According to SevenNet-l3i5 (machine-learned potential), LaHfNO2 [No. 74] has an energy difference ΔE with respect to the Pmma phase of -74.98 meV per atom.
At the PW91 level, wurtzite Si0.5Ge0.5 [No. 186] (remark: doubtful: it includes the strain energy of another functional's geometry) shows an energy difference ΔE with respect to the Pmma phase of 35.17 meV per atom.
At the DFT-PBE level, ordered Si0.5Sn0.5 [No. 186] (remark: doubtful: it includes the strain energy of another functional's geometry) shows an energy difference ΔE with respect to the Pmma phase of -0.660 meV per atom.
According to MACE-MPA-0 (machine-learned potential), CrMnTe2 [No. 51] (optimized starting from Pmc2_1) has an energy difference ΔE with respect to the Pmma phase of 0.000 meV per atom.
At the LAK level, 3C-SiC [No. 216] (remark: doubtful: it includes the strain energy of another functional's geometry) shows an energy difference ΔE with respect to the Pmma phase of -922.0 meV per atom.
According to PET-OMat-S (machine-learned potential), RhCu [No. 187] has an energy difference ΔE with respect to the Pmma phase of -24.45 meV per atom.